Simulation summary

According to r2SCAN, a Mn-for-Al substitution in tetragonal Pt3Al (P4/mbm, #127) (1-in-8 replacement) has a ΔE_sub of 1.19 eV.
At the PBEsol+DMFT level, the (100) surface of SrTcO3 (C2/m) (12.2 Å film) shows a largest persistent d-electron local moment in the paramagnet of 0.052 μ_B and a max. d-shell μ_inst of 1.689 μ_B.
According to PBEsol, the (0 1 0) facet of orthorhombic rubidium mercury indium telluride RbHg2InTe4 (I222, #23) (4.4 Å slab) has an electron affinity χ of 3.22 eV.
According to PBEsol, the (11-20) facet of trigonal intermetallic Ru4RhNi (P3m1, #156) (5.3 Å slab) has a magnetic moment per atom of 0.16 μB per atom.
According to PBEsol, monoclinic tantalum sulfide Ta2S3 (P2_1/m, #11) has a Debye temperature from elastic constants of 335.3 K.
At the PBEsol level, monoclinic intermetallic RuWPt4Al8 (C2/m, #12) shows an enthalpy of formation of -0.76 eV atom⁻¹.
According to HSE06, Si substituting for As (next to 3 Ga and 1 In) in In3GaPAs3 (P3m1) (1 in 12) has a ΔE_sub of 1.76 eV.
At the rev-vdW-DF2 level, triclinic H4AlInCl10 (P1, #1) shows a V/N of 23.2 Å³/atom.
According to PBEsol, a neutral Pd-site vacancy in rhombohedral intermetallic Pd6AuIn8 (R-3, #148) (relative to the pure elements, supercell of 30 atoms) has an E_form of 1.36 eV.
At the mBEEF level, the (0 1 0) facet of monoclinic Ga3AlBAs5 (Cm, #8) (7.7 Å slab) (remark: doubtful: it includes the strain energy of another functional's geometry) shows a specific surface energy of 0.64 J m-2.
At the PBEsol level, tetragonal Ba2Sr2S3O (I4/mmm, #139) (remark: doubtful: two programs disagree under PBEsol) shows a m_h* (harmonic average over directions) of 1.188 mₑ.
At the r2SCAN level, the (0 0 1) facet of cubic barium platinum germanide BaPtGe (P2_13, #198) (6.7 Å slab) shows a near-Fermi-level density of states (DOS, window half-width ≈ 0.2 eV) of 0.524 states/eV per atom.
At the HSE06 level, a Bi-for-Ge substitution in hexagonal Mg4Ir2GeSi (P-6m2, #187) (1-in-4 replacement) shows a near-Fermi-level density of states (DOS, window half-width ≈ 0.4 eV) of 0.188 states/eV per atom.
According to rev-vdW-DF2, monoclinic tin tungsten molybdenum sulfide SnWMoS6 (Cm, #8) has an enthalpy of formation of -0.63 eV atom⁻¹.
According to HSE06, rhombohedral ZnAlPS (R3m, #160) has an enthalpy of formation of -0.86 eV atom⁻¹.
According to HSE06, the (1 0 0) facet of tetragonal Cu2PS4 (I-42m, #121) (13.3 Å slab) (remark: doubtful: it includes the strain energy of another functional's geometry) has a specific surface energy of 0.21 J m-2.
According to PBEsol+SOC, a Sn-for-vanadium substitution in rhombohedral lithium vanadium selenide LiVSe2 (R3m, #160) (1-in-7 replacement) has a net spin magnetic moment per cell of 0.999 μ_B, a maximum spin magnetic moment on a single atom of 0.189 μ_B and a largest single-atom μ_orb (magnitude) of 0.008 μ_B.
According to r2SCAN, a Sb-for-As substitution (site 4 of 4) in monoclinic In4GaPAs4 (Cm, #8) (with 8.33% antimony) has a lattice parameter a of 14.06 Å, a b-axis length of 4.244 Å, a c of 10.42 Å, a mean distance between the dopant and its 4 nearest neighbours of 2.739 Å and a lattice volume change on a per-atom basis of 1.466 %.
At the HSE06 level, an atomically thin sheet of rhombohedral tantalum tungsten molybdenum oxide Ta2WMoO11 (R3m, #160) (1L) shows a computed E_gap of 4.31 eV.
At the HSE06 level, a Rh-for-Sr substitution (17-fold site) in beta-strontium orthosilicate (1-in-8 replacement) shows a lattice parameter a of 5.630 Å, a b-axis length of 7.179 Å, a c of 10.93 Å, an average distance from the dopant site to its nearest neighbor of 2.099 Å and a lattice volume change on a per-atom basis of -0.811 %.
At the r2SCAN level, a Si-for-C substitution in Mo2GaC MAX phase (1-in-8 replacement) shows a near-Fermi-level density of states (DOS, window half-width ≈ 0.4 eV) of 0.509 states/eV per atom.
At the r2SCAN level, trigonal In4GaB3Sb8 (P3m1, #156) shows a ρ of 5.775 g/cm^3, an average nearest-neighbor distance of 2.488 Å, a lattice parameter a of 8.441 Å, a c of 7.156 Å, a B–neighbour distance averaged over the 4 closest atoms of 2.430 Å and a Ga–neighbour distance averaged over the 4 closest atoms of 2.718 Å.
At the HSE06 level, the (11-20) surface of PtNi2Cu3 (P-6m2) (7.7 Å film) shows a magnetic moment per atom of 0.23 μB per atom.
At the rVV10 level, a Sn-for-In substitution (site 3 of 8) in monoclinic ordered In2S1.5Se1.5 (Pm, #6) (1-in-16 replacement) shows a lattice parameter a of 9.836 Å, a b-axis length of 3.961 Å, a c of 13.75 Å, a mean distance between the dopant and its 6 nearest neighbours of 2.747 Å and a lattice volume change on a per-atom basis of 0.392 %.
According to PET-OMat-S+D3(BJ) (machine-learned potential), In substituting for Al (site 2 of 5) in Al5B2P2As5 (R3m) (1 in 15) has a ΔE_sub of 0.94 eV.
At the HSE06 level, the (010) surface of BaCaCdPAs (Cmc21) (8.6 Å film) shows a computed lowest direct band-gap energy E_dir of 1.073 eV.
At the HSE06 level, a neutral O interstitial in orthorhombic In3Ga3P4As2 (Pmm2, #25) (relative to the pure elements, supercell of 24 atoms) (remark: doubtful: it includes the strain energy of another functional's geometry) shows an E_form of -1.60 eV.
According to rVV10, a neutral Ga-site vacancy (site 2 of 4) in trigonal In2Ga2SSe3 (P3m1, #156) (relative to the pure elements, supercell of 48 atoms) has an E_form of 2.24 eV.
At the HSE06 level, the (1 0 0) facet of orthorhombic Sc2Se2Te (Immm, #71) (5.9 Å slab) shows an electron affinity χ of 4.25 eV.
According to PBEsol, a neutral Ga-site vacancy (site 2 of 2) in rhombohedral zinc gallium selenide Zn3Ga2Se6 (R3, #146) (44 atoms per supercell) (remark: doubtful: the moment doesn't fit the electron count, so bands are partly filled on this k-mesh) has a net spin magnetic moment per cell of 1.255 μ_B and a maximum spin magnetic moment on a single atom of 0.210 μ_B.
At the rVV10 level, an atomically thin sheet of monoclinic hafnium vanadium telluride Hf2VTe6 (C2/m, #12) (2-layer) shows a magnetic moment per atom of 0.18 μB per atom.
According to r2SCAN, the (1 0 0) facet of tetragonal calcium nickel silver germanide CaNiAgGe (P4/nmm, #129) (5.9 Å slab) has a specific surface energy of 0.88 J m-2.